Simulation summary

Task: estimate the HSE06 on r²SCAN geometries result for a Ga atom (bonded to 4 O; 3.94 Å from the defect) at interstitial H (charge -1; as a hydroxyl; nearest metals In at 2.6 Å, In at 2.7 Å, Ga at 2.8 Å, In at 2.8 Å and In at 3.0 Å) in a-InGaZnO4 (cooling rate 270 K/ps) (remark: such values missed their lab check; a learned potential made the glass; metals trap two of the electrons, and in HSE06 such forms are almost never as stable as charge +1; includes a lasting rearrangement of the glass).
Answer: ⁷¹Ga C_Q 12.2 MHz

Q: What does optB88-vdW//r²SCAN+rVV10 give for the reaction C-H* + RuO4 → C-(RuO4·H)* on amorphous SiO2 with 4.1 Si-CH3 per nm² (1.45 nm² cell) (remark: r2SCAN+rVV10 missed its lab check on barriers; a lower, reacted state exists; may include the release of crowding strain; one patch of a glass that a learned potential made; the slab may have a lower form)?
A: The Ea from the adsorbed state is 1.41 eV.

Task: estimate the r²SCAN+rVV10//rev-vdW-DF2 result for the reaction Ru(chd)* + O* → Ru* + cyclo[CH(O)CH2CH2CHCHCH]* on Ru(10-15) (chd: 1,3-cyclohexadiene) (remark: the same calculation in rev-vdW-DF2 missed its lab check; the barrier may be too low, as DFT didn't follow the whole path; the barrier may be far too high, as the path may not begin at the reactant's lowest pose; only an estimate, as no saddle converged).
Answer: transition-state energy relative to the separately adsorbed reactants 2.04 eV

Task: estimate the transition-state theory on RPBE//r²SCAN+rVV10 result for the reaction O-Hf(NEtMe)3* + O3 → O-Hf(NEtMe)2(NMeCHMe-OOOH)* (oxidant's insertion; following O-H* + Hf(NEtMe)4 → O-Hf(NEtMe)3* + HNEtMe; the grafted Hf is bonded to two O of the surface) on hydroxylated monoclinic HfO2(-111) with 2.3 terminal and 2.3 bridging OH/nm² (1.31 nm² cell) (remark: not checked against measurements; a barrierless path may exist; a higher saddle may lie on the way; a lower path may exist; a spin crossing wasn't calculated; one determinant describes ozone poorly).
Answer: decadic logarithm of the kinetic constant in 1/s for an intermediate crossing the barrier at 100 °C 1.0, decadic logarithm of the kinetic constant in 1/s for an intermediate crossing the barrier at 200 °C 3.4, decadic logarithm of the kinetic constant in 1/s for an intermediate crossing the barrier at 300 °C 5.0 and decadic logarithm of the kinetic constant in 1/s for an intermediate crossing the barrier at 400 °C 6.1

Q: What does RPBE//rev-vdW-DF2 give for CH3NC adsorbed on Mo(110) (remark: the same calculation in rev-vdW-DF2 missed its lab check)?
A: The formation energy taking CH4(g), NH3(g) and H2(g) as reference states is 2.22 eV.

Q: What does r²SCAN+rVV10 give for a free-standing (101) film of 8 cation layers cut from polar orthorhombic (Pca21) Hf0.5Zr0.5O2 (polar axis c, Hf and Zr in alternate planes, with 4 H2O taken up on each face and 1 × (H⁺ taken off on the positive face and H⁺ added on the negative face) per 37 Å² cell) (remark: not checked against measurements)?
A: The surface energy per unit area (mean of both faces, relative to the crystal and free H2O at 0 K) is -0.50 J m⁻², the energy above the monoclinic bulk (space group P21/c), with H2O referenced to the free molecule at 0 K is -105.7 meV per cation, the total energy of the corresponding bulk phase relative to the bulk m-phase (P21/c) is 38.7 meV per cation and the H2O adsorption energy per cell relative to the bare film (negative = favorable) is -12.449 eV.

Task: estimate the r²SCAN+rVV10 result for the band of the antisymmetric N-H stretch of weakly hydrogen-bonded NH2 bonded to Si (2 modes per cell) at the reacting site after the step N-H* + Si(nPr)Cl3 → N-Si(nPr)Cl2* + HCl on β-Si3N4(0001) with 6.0 NH2 and 6.0 NH per nm² (1.5 nm² cell) (remark: such values missed their lab check in r2SCAN+rVV10; the product may have lower forms).
Answer: intensity-weighted band centre (harmonic) 3603 1/cm and harmonic frequency with H replaced by D 2656 1/cm